DFT results

PBEsol predicts that SnH (space group P42/mmc) has a N(E) within ~0.2 eV of EF of 0.294 states/eV per atom and an average electron speed at the Fermi level of 12.24 10⁵ m/s.